Computed values

| formula | symmetry | case | functional | result |
|---|---|---|---|---|
| ScSn2BiO6 | Imm2, #44 | -4.5% (001) biaxial strain, out-of-plane dimension fixed | PBE | electron effective mass m* 0.71 m_0 |
| ScAlN2 | R-3m, #166 | ε_biax = +3.6% in the (10-10) plane | HSE06+D3(BJ) | calculated smallest direct gap 2.517 eV |